Calculations on a silicon antisite on the carbon site next to substitutional magnesium on the silicon site in 4H-carborundum (4H polytype, charge -1, C3v symmetry, local vibrational mode: the 3rd highest of 4, 2-fold degenerate, in a phonon gap) with HSE06 at r2SCAN's lattice (remark: its lab check passed, but had no case like this) yield an ω_harm of 684 cm-1.
Calculations on an adsorbed indium cluster of 3 atoms on clean InP(110) (most stable configuration found, no reaction with the surface) with rev-vdW-DF2 (remark: the same calculation in r2SCAN+rVV10 missed its lab check; the flat form isn't level) yield a cluster binding energy per atom vs. separated adatoms on the surface (positive = bound) of 0.21 eV, a binding energy of one atom to the rest of the adsorbed cluster, relative to an isolated adatom (positive if bound) of 0.43 eV and a per-atom atomization energy of the supported cluster, to free atoms and the bare surface of 2.19 eV.
Calculations on Y on Al's site next to a vacancy of N in wurtzite AlN [P63mc] (charge 0, spin 1/2, about Cs symmetry, nucleus: N with 4 Al at 1.92 to 1.93 Å and 1 Y at 2.85 Å, 2.85 Å from the atom with the most spin) with HSE yield a ¹⁴N A-tensor eigenvalue of smallest magnitude of 19.6 MHz, a principal component of A(¹⁴N) with the second-largest magnitude of 20.0 MHz, a largest-magnitude principal component of the nitrogen-14 hyperfine interaction of 26.7 MHz and a part of the ¹⁴N hyperfine constant a_iso due to core-electron spin polarization of -1.74 MHz.
With rev-vdW-DF2, we obtain for an ordered monolayer of the alcohol C12H26O (R-OH → RO* + ½ H2, R = dodecyl) on (111) face of bare aluminum (Γ = 4.84 molecules nm⁻², 1/cell) (remark: this kind of calculation missed its lab check) a d_SAM (top uncoated-surface atom to top adsorbate atom, excl. H) of 14.0 angstrom.
With r2SCAN+rVV10, we obtain for the etch step ClF3(g) → ClF2 (on 1 O) + F (on 1 Ge) (ClF3 breaking its Cl-F bond) on bare (110)-oriented rutile GeO2 surface (1.07 nm² slab model) (remark: sensitive to the slab's thickness) a highest occupied level of the slab relative to the vacuum level before reaction of -8.29 eV, a pre-reaction lowest unoccupied energy level of the slab with respect to vacuum of -6.03 eV and an out-of-plane dipole change per cell with the reaction products still adsorbed (relative to the surface before reaction, positive outwards) of 0.05 e Å.
Calculations on an As monovacancy near the interface of HfO2-capped, Ga-terminated GaAs(001) (1.8 Å into the GaAs from interface 1, the upper cation-terminated (001) face of GaAs against HfO2, at a site bonded to 4 Ga, Fermi level at the VBM of GaAs, against grey As) with HISS (remark: one site in one model; the defect moves or rebonds away from this site; not checked against measurements) yield an E^f (q = -4) of 9.79 eV.
Calculations on the reaction O-H* + Ti(NMe2)4 → O-Ti(NMe2)3* + HNMe2 (first ligand exchange) on GaN(0001), with OH on three in four of the top Ga atoms and H2O on the rest (1.05 nm² cell) with RPBE//r2SCAN+rVV10 (remark: r2SCAN+rVV10 missed its lab check on barriers; a higher saddle may lie on the way; includes a rearrangement after desorption; other bonds change too; the polar slab has an unscreened field; the saddle covers only a later part of the step; the saddle may be that of another motion) yield an overall activation energy, largest rise from any state to a later one, with desorption included of 1.11 eV.
With rev-vdW-DF2, we obtain for a CH3CH(CH2)CH3 overlayer on Al-terminated D023-ZrAl3(110) (lateral cell area: 1.47 nm²) (remark: not checked against measurements; the surface itself rearranges; may be far too high, as forms that rebuild the surface were set aside) an adsorbate formation energy averaged over the layer, 6.1 nm⁻², with chemical potentials set by CH4(g) and H2(g) of 2.90 eV.
Calculations on gold impurity at the CSL Σ3 (111)[1-10] symmetric tilt boundary in face-centred cubic copper (solute coverage of one atom per 0.66 nm²) with r²SCAN (remark: this method missed its lab check) yield a ΔE_seg for the most stable segregation site, bulk Cu substitutional reference (negative = attractive) of 0.00 eV.
With r2SCAN+rVV10//rev-vdW-DF2, we obtain for the reaction NH2* → NH* + H* on Si-terminated HfSi(210) (axes b < c < a) (remark: the same calculation in rev-vdW-DF2 missed its lab check) an intrinsic activation energy of the surface step, from the adsorbed reactant of 1.03 eV.
Calculations on substitutional magnesium on the boron site next to substitutional beryllium on the boron site in c-boron nitride (most stable configuration of each charge state) with HSE (remark: not checked against measurements) yield an algebraically smallest eigenvalue of P_ij, the elastic dipole tensor, in the 0 charge state (positive if the crystal expands) of 23.9 eV, an intermediate eigenvalue of the elastic dipole tensor in charge state 0 (positive for lattice expansion) of 32.0 eV and a highest principal component of the elastic dipole tensor, P_max (charge state 0, positive for expansion of the host) of 36.5 eV.
With binary-encounter-Bethe (BEB) theory on G0W0 levels//ωB97X-D3(BJ), we obtain for gaseous SeCl(NCO) (name: chloro(isocyanato)selenium) (remark: not checked against measurements) a σ_ion (total, electron impact, 10 eV) of 0.129 Å², a σ_ion (total, electron impact, 12 eV) of 0.477 Å², a σ_ion (total, electron impact, 15 eV) of 1.68 Å², a σ_ion (total, electron impact, 20 eV) of 4.16 Å², a σ_ion (total, electron impact, 30 eV) of 7.83 Å² and a σ_ion (total, electron impact, 50 eV) of 11.0 Å².